We ran DFT (r2SCAN) on a vacant oxygen site near the boundary between (112̄0)-oriented ZnO and its amorphous Al₂O₃ overlayer (0.5 Å from interface 1 in a-Al₂O₃, coordinated by 2 Al and 1 Zn) (remark: one site in one model; shallow levels aren't counted; a lower structure may be missing) and found that its defect charge q stable over the whole ZnO bandgap is 2 e.